Q: What does GGA-PBEsol give for Mn2NiNbO6 (R3) (remark: not the ground state)?
A: The atomic volume is 10.3 Å³ per atom.

Task: estimate the rigid-ion Morse (force field) result for ordered Ge0.25Si0.75O2 (No. 10) (uniaxially strained by +3% along [100]).
Answer: atomic volume 8.7 Å³ per atom